{"formula": "Ti2CN", "sg": "I41/amd", "case": "O trapped at a vacancy of Ti, O next to 5 Ti, host C displaced off the lattice sites", "xc": "r2SCAN+rVV10 on rescaled r2SCAN geometries", "remark": "not checked against measurements; the lowest interstitial has a host atom off its site, which may take a high barrier to reach; in the undisturbed crystal it would dissolve less, bind to vacancies much more strongly and perhaps move faster", "binding energy of interstitial O to the vacancy (positive if they attract, without zero-point energy) [eV]": 4.21, "binding energy of interstitial O to the vacancy (positive if they attract, with zero-point energy from r2SCAN) [eV]": 4.21}